Simulation summary

| Compound | Symmetry | Method | Remark | Mixing energy relative to Zr and Al in the Fm-3m structure [meV/atom] |
|---|---|---|---|---|
| AlZr | P4/mmm, tetragonal | LAK | doubtful: it includes the strain energy of another functional's geometry | -534.3 |